Computed values

compound; system; functional; remark; shortest Cl(adsorbate)-Ga(surface) bond length [angstrom]; shortest C(adsorbate)-Ga(surface) bond length [angstrom]; shortest Al(adsorbate)-H(surface) bond length [angstrom]; largest change in aluminum-chlorine bond length on adsorption [angstrom]; largest change in aluminum-carbon bond length on adsorption [angstrom]; largest change in carbon-hydrogen bond length on adsorption [angstrom]
AlMe2Cl adsorbed on GaN(0001), with H on three in four of the top Ga atoms; coverage 0.95 per nm², intact; r2SCAN+rVV10; "the slab has an unscreened polarization field; a bond of the surface opens"; 2.40; 2.25; 1.70; 0.116; 0.075; 0.012